Task: estimate the HSE result for S_O-Li_Zn in wurtzite OZn (charge 0, spin 1/2, about Cs symmetry, nucleus: Li with 3 O at 1.87 to 1.88 Å and 1 S at 2.43 Å, part of the defect, 2.43 Å from the atom with the most spin) (remark: this charge is never the stable one).
Answer: ⁷Li isotropic hyperfine coupling constant -4.69 MHz, anisotropic ⁷Li hyperfine constant b (A∥ = a + 2b) 2.07 MHz, quadrupole coupling constant χ(⁷Li) -0.39 MHz, electric field gradient asymmetry parameter 0.03, site spin magnetisation (Voronoi-cell integration) 0.029 electrons and local s-channel spin population (PAW-sphere projection) -0.001 electrons

Task: estimate the r2SCAN+rVV10 result for the initially bare anatase TiO2(001) surface at an adsorbed HBr coverage of 5.5 nm⁻² (1.28 nm² slab cell) (remark: a rebuilt layer, which a real surface needn't reach; the starting surface has a lower form).
Answer: ⟨q_Bader⟩ before modification, surface O sites taking up 1 added H -1.13 e, average Bader charge on surface O atoms with 1 added H, after surface modification -1.25 e, mean O–Ti back-bond length before modification, for back bonds that stay intact, surface O bonded to 1 of the added H 1.958 angstrom and post-modification average O–Ti back-bond distance (unbroken bonds) at surface O sites with 1 added H 2.053 angstrom

Q: What does DD-PBE0 on HSE06 geometries give for Bi on Si's site in beta-Si3N4 [P63/m] (charge -2, spin 1/2, about Cs symmetry, nucleus: Si with 4 N at 1.67 to 1.78 Å, 3.46 Å from the atom with the most spin, mean of 2 alike)?
A: The site spin magnetisation (Voronoi-cell integration) is 0.006 electrons.

Q: What does TASK on r2SCAN+rVV10 geometries give for a metal–ferroelectric–metal stack (P4mm PbZr0.5Ti0.5O3 (001) film, TiN (001) electrodes, short-circuited) (16 cation planes thick, ending in (Zr,Ti)O2 below and PbO above, ordered alloy, rock-salt TiN strained to fit the film, abrupt single-domain model) (remark: not checked against measurements; the electrode is strained by up to 5.5%; sensitive to spin; carriers spilled into the film in r2SCAN+rVV10, so barriers and fields reflect a pinned band edge, not the interface; electrons in the film probably pin an interface's barrier)?
A: The ΦBn(P↑) − ΦBn(P↓), averaged over both interfaces is 0.59 eV.

Task: estimate the r²SCAN result for Mg_Zr-Cl_O in baddeleyite (O2Zr) (-1 charge state, on the oxygen site with 3 zirconium neighbors between 2.05 and 2.16 Å) (remark: such values missed their lab check).
Answer: initial-state O 1s core-level binding energy shift relative to the pristine crystal for an atom 3.5 Å from the defect center -0.09 eV, initial-state O 1s core-level binding energy shift relative to the pristine crystal for an atom 3.7 Å from the defect center -0.17 eV and initial-state contribution to the O 1s XPS binding-energy shift from the pristine crystal, averaged over 2 atoms 3.9 Å from the defect centre -0.08 eV

Task: estimate the ωB97M-V/SMD//B3LYP-D4 with no outer waters result for the aqueous conversion of [Ce(C4H4O6)(OH)(H2O)4]⁺ (dodecahedral, singlet, ligand bound by 1 alcohol OH and 2 carboxyl O, protonated at alcohol O and coordinated alcohol O) to [Ce(C4H4O6)(OH)(H2O)5]⁺ (dodecahedral, singlet, ligand bound by 1 alcohol O and 1 carboxyl O, protonated at alcohol O and carboxyl O) (balanced by liquid water; ligand, in any protonation state: L-tartrate) (remark: not checked against measurements).
Answer: standard Gibbs energy change (ΔG°, 25 °C) 14.0 kJ/mol

Q: What does r2SCAN on HSE06 geometries give for Li on Al's site next to a vacancy of N in wurtzite AlN [P63mc] (charge -2, spin 1/2, about Cs symmetry, nucleus: Al with 3 N at 1.92 to 1.96 Å, 2.99 Å from the atom with the most spin, mean of 2 alike)?
A: The site spin magnetisation (Voronoi-cell integration) is 0.150 electrons.

Task: estimate the harmonic transition-state theory on RPBE//rev-vdW-DF2 result for dissociation of adsorbed HI into H and I on the mixed Co/Si-terminated (100) surface of CoSi at a precoverage of 6.0 I per nm² (slab cell with a surface area of 1.17 nm²).
Answer: log10 of the reverse reaction rate per site in s⁻¹ at unit coverages and 300 °C 7.8 and log10 of the reactive sticking probability at 300 °C, assuming no blocking by the layer -12.8

Task: estimate the r2SCAN+rVV10 result for the etch step (*O)SiF3 + ClF3(g) → *OClF2 + SiF4(g) (ClF3 breaking the last Si-O back bond; once the site has reacted with 2 HF) on F-terminated α-cristobalite SiO2(101) (4.9 F nm⁻²) (A_cell = 1.63 nm²) (remark: not checked against measurements).
Answer: pre-reaction adsorption energy (negative = favorable) -0.51 eV and reaction energy ΔE at the most favourable site found (isolated reactants to isolated products) -0.67 eV

Q: What does r²SCAN give for a Zn atom (neighbours O at 1.91, 1.91, 2.09 and 2.21 Å; nearest metal Ga at 3.12 Å; 2.15 Å from the defect) at an O vacancy (charge +2; the missing O was bonded to 2 In and 1 Zn; nearest metals Zn at 2.2 Å, In at 2.3 Å, In at 2.4 Å, Zn at 2.7 Å and In at 3.0 Å) in amorphous In-Ga-Zn oxide (In:Ga:Zn = 3:1:2) (remark: not checked against measurements; a learned potential made the glass; includes a lasting rearrangement of the glass; without the cell's charged background, about 0.2 eV higher per unit of positive charge; with the core hole its sign may differ)?
A: The initial-state Zn 1s binding energy relative to the average for zinc in the defect-free film is 0.20 eV and the initial-state Zn 1s core-level binding energy shift relative to the same atom in the defect-free structure is 0.57 eV.

Task: estimate the r²SCAN result for interstitial H next to interstitial H in zinc-blende ZnS [F-43m] (charge 0, D2d symmetry, local vibrational mode: the highest of 4, mainly a stretch of H-H).
Answer: proportion of the vibrational mode's kinetic energy carried by one atom of the defect's hydrogen pair 0.50, E_kin(atom)/E_kin(mode) for the other of the two H atoms in the defect 0.50 and angular deviation from ⟨100⟩ of the motion of the other atom of the defect's hydrogen pair 1 degrees

Q: What does harmonic transition-state theory on RPBE//rev-vdW-DF2 give for adsorbed MoO2Br2 reacting with adsorbed Si to give adsorbed MoO2Br plus adsorbed SiBr on the Si-terminated (110) surface of Mo3Si precovered with 17.7 Si per nm² (slab cell with a surface area of 1.35 nm²) (remark: the surface itself rearranges; the layer rearranges into a higher form than its reference, and a lower one may exist; the search may have missed a lower arrangement of the layer; a lower path, on which other bonds change too, may exist)?
A: The log10 of the reverse reaction rate per site in s⁻¹ at unit coverages and 300 °C is -0.2.

Q: What does r2SCAN ΔSCF give for a Ga atom (neighbours O at 1.81, 1.95 and 1.96 Å; H at 1.51 Å; nearest metal Ga at 2.79 Å; 1.51 Å from the defect) at an O vacancy with one H 3.4 Å away (charge +1; as H on metal; the missing O was bonded to 1 In and 3 Ga; the metals nearest to the vacant site are Ga at 1.8 Å, Ga at 2.0 Å, Ga at 2.2 Å, In at 2.7 Å and Ga at 3.3 Å) in amorphous indium gallium oxide with an atomic In:Ga ratio of 1:2 (remark: not checked against measurements; a learned potential made the glass; without the cell's charged background, about 0.2 eV higher per unit of positive charge)?
A: The EB(Ga 2p) − ⟨EB(Ga 2p, defect-free film)⟩ is -0.46 eV.

Q: What does rev-vdW-DF2 give for the reaction Pt(CH3)2(CO)2* → Pt(CH3)(CO)2* + CH3* on Si-terminated PtSi(011) (axes b < a < c) precovered with 3.8 N(CH3)2 per nm² (slab cell with a surface area of 1.58 nm²)?
A: The stretched Pt-C bond length in the TS geometry (bond breaking) is 2.37 angstrom, the ν_imag of the transition state (magnitude, slab frozen) is 149 cm^-1, the Q_ads^TS (Bader, net) is -1.27 e and the zero-point energy contribution to the forward activation barrier is -0.06 eV.

Q: What does harmonic transition-state theory on rev-vdW-DF2 give for the reaction Ni(CH2CHCH2)2* → Ni(CH2CHCH2)(CH2CHCH)* + H* on Ni-terminated δ-Ni2Si(100) (axes b < a < c) precovered with 22.9 Ni per nm² (1.05 nm² cell) (remark: this method missed its lab check on clean surfaces' barriers; the program warned about an electronic state; may be too fast, as any rise to the separated fragments isn't counted)?
A: The log10 of the fraction of gas-phase collisions with the surface that lead to reaction at 300 °C is 0.0.

Task: estimate the binary-encounter-Bethe (BEB) theory on G0W0 levels//ωB97X-D3(BJ) result for gaseous EtC≡CEt (name: 3-hexyne) (remark: this method missed its lab check).
Answer: maximum total ionisation cross section by electron impact 16.1 Å²

Q: What does RPBE ΔSCF on r2SCAN+rVV10 geometries give for a surface Ru atom (bonded to 9 Ru, and to O of the adsorbate; 1.2 Å below the adsorbate-free surface's top heavy atom) beside intact adsorbed SOCl2 on Ru(0001), with a quarter layer of O in hcp hollows (2×2) (coverage 0.99 per nm²) (remark: at best metastable, as a reacted form is lower)?
A: The Ru 3d5/2 core-level binding energy (CLBE, Fermi-level reference, aligned to one measured peak) is 279.70 eV and the Ru 3d5/2 core-level shift with respect to the substrate line is -0.30 eV.

Q: What does r²SCAN give for the point defect B_Si in zircon-type HfO4Si (total magnetic moment 1 μB for q = 0 and 0 μB for q = -1) (remark: from an extrapolated curve; such values missed their lab check)?
A: The lattice relaxation energy in charge state 0, starting from the relaxed structure of charge state -1 is 0.61 eV and the Huang–Rhys factor for lattice relaxation after the charge-state change -1 → 0, evaluated in charge state 0 is 15.

Task: estimate the r2SCAN+rVV10 result for the band of the antisymmetric Si-H stretch of SiH3 bonded to Si (one mode per cell) at the reacting site after the step SiH4(g) → SiH3* + H* (at the two atoms of one dimer (bare Si and bare Si)) on clean Si0.75Ge0.25(001)-2×1 (2.4 nm² cell) (remark: not checked against measurements; the product may have lower forms).
Answer: IR intensity per cell with the field normal to the surface 0.8 km/mol

Task: estimate the LAK on r2SCAN geometries result for an O atom (bonded to 4 Zn at 1.90 to 1.98 Å) in amorphous indium zinc oxide with an atomic In:Zn ratio of 1:2 (defect-free quenched configuration #5) (remark: such values missed their lab check; a learned potential made the glass).
Answer: C_Q(¹⁷O) 1.82 MHz

Task: estimate the GGA-PBEsol result for diffusion of H along the Mo(110)–TiN(111) coincidence boundary, TiN being N-terminated (14:13 coincidence cell, rotation angle 0.8°, TiN strained by 0.2% and -2.7%) (remark: the same calculation in r2SCAN missed its lab check; an idealized interface).
Answer: segregation energy referenced to the solute's lowest-energy site in bulk Mo (negative values favor segregation) -0.78 eV

Q: What does r2SCAN on r2SCAN+rVV10 geometries give for a C atom (in C6H14NSi; bonded to H, N and 2 C; one of 2 alike) of reacted SiH3(NiPr2) (split into C6H14NSi (on Pt) and 3 × H (on Pt)) on adsorbate-free Pt(111) (areal coverage of 0.94 per square nanometer) (remark: other products may be lower)?
A: The C Bader charge (ground state) is 0.38 e and the spread of initial-state C 1s binding-energy shifts over like sites (maximum minus minimum) is 0.06 eV.

Task: estimate the PBEsol ΔSCF on r2SCAN geometries result for a Mo atom (bonded to 1 O at 2.36 Å, 8 Mo at 2.52 to 3.05 Å and 1 La at 3.10 Å; bonded to the added La; in the electrode's outer plane) at La on Mo's site (1.6 Å into the amorphous SiO2 from the electrode's outer plane) in a stack of Mo(110)/amorphous SiO2/Mo(110) with an excess of 1.8 O atoms nm⁻² (remark: atoms' shifts narrowly missed their lab check; one small model of the interface; the stack has a lower, rebuilt form; includes a wider rearrangement of the stack; atoms move off their sites).
Answer: Mo 3d core-level shift (CLS) referenced to the same atom in the defect-free cell -0.37 eV, initial-state part of the defect-induced Mo 3d BE shift (same atom, with vs. without the defect) -0.40 eV and Mo 3d ΔBE, final-state part (with defect minus without, same atom) 0.03 eV

Q: What does r²SCAN give for tellurium on the phosphorus sublattice at the P-core 30° Shockley partial dislocation in InP [F-43m] (Burgers vector 1/6⟨112⟩, line along ⟨110⟩, glide plane (111), core structure: glide set, with its core atoms paired along the line, one defect per 16.7 Å of line)?
A: The nearest-neighbor distance of Te in bulk, q = +1 is 2.86 angstrom and the q_Löwdin(Te), bulk, defect charge +1 is 0.07 e.